Computed values

Task: estimate the a learned potential, on slabs that it relaxed and DFT didn't result for monoclinic MnCuO2.
Answer: area-weighted surface energy of the Wulff shape (MLIP-relaxed slabs, no DFT relaxation) 0.83 J m⁻², area fraction of the dominant facet family in the Wulff shape (MLIP-relaxed slabs, no DFT relaxation) 46 %, equilibrium morphology flatness from MLFF-optimised slabs without DFT re-optimisation 1.72, elongation of the equilibrium crystal shape from slabs relaxed with a machine-learned potential rather than DFT 1.489 and equilibrium morphology sphericity (slabs optimised by ML potential, not by DFT) 0.79

Q: What does a learned potential, on slabs that it relaxed and DFT didn't give for ZnZrNb2O8 (P2)?
A: The area-weighted surface energy of the Wulff shape (MLIP-relaxed slabs, no DFT relaxation) is 1.37 J m⁻², the area fraction of the dominant facet family in the Wulff shape (MLIP-relaxed slabs, no DFT relaxation) is 29 %, the equilibrium morphology flatness from MLFF-optimised slabs without DFT re-optimisation is 1.07, the elongation of the equilibrium crystal shape from slabs relaxed with a machine-learned potential rather than DFT is 1.07 and the equilibrium morphology sphericity (slabs optimised by ML potential, not by DFT) is 0.934.

Q: What does a learned potential, on slabs that it relaxed and DFT didn't give for SrIr6Si4 (P-6m2)?
A: The area-weighted surface energy of the Wulff shape (MLIP-relaxed slabs, no DFT relaxation) is 2.37 J m⁻², the area fraction of the dominant facet family in the Wulff shape (MLIP-relaxed slabs, no DFT relaxation) is 51 %, the equilibrium morphology flatness from MLFF-optimised slabs without DFT re-optimisation is 1.08, the elongation of the equilibrium crystal shape from slabs relaxed with a machine-learned potential rather than DFT is 1 and the equilibrium morphology sphericity (slabs optimised by ML potential, not by DFT) is 0.96.

Q: What does a learned potential, on slabs that it relaxed and DFT didn't give for alpha-SrSiO3 (C2/c)?
A: The area-weighted surface energy of the Wulff shape (MLIP-relaxed slabs, no DFT relaxation) is 0.95 J m⁻², the area fraction of the dominant facet family in the Wulff shape (MLIP-relaxed slabs, no DFT relaxation) is 25 %, the equilibrium morphology flatness from MLFF-optimised slabs without DFT re-optimisation is 1.1, the elongation of the equilibrium crystal shape from slabs relaxed with a machine-learned potential rather than DFT is 1.39 and the equilibrium morphology sphericity (slabs optimised by ML potential, not by DFT) is 0.901.

Q: What does a learned potential, on slabs that it relaxed and DFT didn't give for ZnCN2 (I-42d)?
A: The area-weighted surface energy of the Wulff shape (MLIP-relaxed slabs, no DFT relaxation) is 0.63 J m⁻², the area fraction of the dominant facet family in the Wulff shape (MLIP-relaxed slabs, no DFT relaxation) is 72 %, the equilibrium morphology flatness from MLFF-optimised slabs without DFT re-optimisation is 1, the elongation of the equilibrium crystal shape from slabs relaxed with a machine-learned potential rather than DFT is 2.156 and the equilibrium morphology sphericity (slabs optimised by ML potential, not by DFT) is 0.81.

Task: estimate the a learned potential, on slabs that it relaxed and DFT didn't result for Co21Ge2B6 (Fm-3m).
Answer: area-weighted surface energy of the Wulff shape (MLIP-relaxed slabs, no DFT relaxation) 2.78 J m⁻², area fraction of the dominant facet family in the Wulff shape (MLIP-relaxed slabs, no DFT relaxation) 28 %, equilibrium morphology flatness from MLFF-optimised slabs without DFT re-optimisation 1, elongation of the equilibrium crystal shape from slabs relaxed with a machine-learned potential rather than DFT 1 and equilibrium morphology sphericity (slabs optimised by ML potential, not by DFT) 0.97

Q: What does a learned potential, on slabs that it relaxed and DFT didn't give for Pd5S2 (C2/c)?
A: The area-weighted surface energy of the Wulff shape (MLIP-relaxed slabs, no DFT relaxation) is 1.16 J m⁻², the area fraction of the dominant facet family in the Wulff shape (MLIP-relaxed slabs, no DFT relaxation) is 14 %, the equilibrium morphology flatness from MLFF-optimised slabs without DFT re-optimisation is 1.007, the elongation of the equilibrium crystal shape from slabs relaxed with a machine-learned potential rather than DFT is 1.19 and the equilibrium morphology sphericity (slabs optimised by ML potential, not by DFT) is 0.96.

Q: What does a learned potential, on slabs that it relaxed and DFT didn't give for weberite-type CrNiAg2F7?
A: The area-weighted surface energy of the Wulff shape (MLIP-relaxed slabs, no DFT relaxation) is 0.72 J m⁻², the area fraction of the dominant facet family in the Wulff shape (MLIP-relaxed slabs, no DFT relaxation) is 54 %, the equilibrium morphology flatness from MLFF-optimised slabs without DFT re-optimisation is 1.19, the elongation of the equilibrium crystal shape from slabs relaxed with a machine-learned potential rather than DFT is 1.23 and the equilibrium morphology sphericity (slabs optimised by ML potential, not by DFT) is 0.901.